With ωB97X-D3(BJ), we obtain for the product complex of the gas-phase silylation ScCp2Cl + SiH4 → Sc(SiH3)CpCl + CpH (singlet) a length of the Sc–C bond that is cleaved in the reaction of 2.65 Å, a Mayer bond order of the Sc–C bond broken in the reaction of 0.86, a length of the H–Si bond that is cleaved in the reaction of 3.22 Å, a Mayer bond order of the H–Si bond broken in the reaction of 0.00, a Sc–Si distance (bond formed in the reaction) of 2.68 Å and a Sc-Si Mayer bond order (bond formed by the reaction) of 0.85.